Calculated properties

| formula | symmetry | functional | remark | result |
|---|---|---|---|---|
| Mn3Co6Sn2As | Cmmm | r²SCAN | - | formation energy -0.17 eV per atom |
| CoCeGe | P4/nmm, No. 129 | r²SCAN | - | density 7.68 g/cm³; energy above competing phases 9 meV/atom; cohesive energy 4.78 eV/atom; states at Fermi level 1.23 per eV per atom |
| OsMgSi | Fdd2, No. 43 | r²SCAN | - | computed band gap 0.74 eV |
| FeV3Zr2 | R-3m, No. 166 | PBE | - | volume 15.9 Å³ per atom |
| Ag2CsAs | I41/amd, No. 141 | r²SCAN+rVV10 | - | computed least direct gap 0.83 eV |
| Ta2BaO6 | C2/m, No. 12 | r²SCAN | - | shear modulus 46 GPa; Young's modulus 118 GPa |
| AgNa2Sb | F-43m, No. 216 | r²SCAN | - | formation energy -0.39 eV per atom |
| CuBaGe2O6 | Ama2, No. 40 | r²SCAN | - | net magnetic moment 0.00 μB per atom |
| Ga3Pt5 | Cmmm, No. 65 | PBE | - | shear modulus 45 GPa; Young's modulus 126 GPa |
| MnBrCl2 | Immm | r²SCAN+U | - | volume 26.0 Å³ per atom |
| SiHF3 | Cmc21, No. 36 | r²SCAN+rVV10 | - | formation energy -2.55 eV per atom |
| ScHoO2Br2 | Pmmn, No. 59 | r²SCAN+rVV10 | 4f moments left out | net magnetic moment 0.00 μB per atom |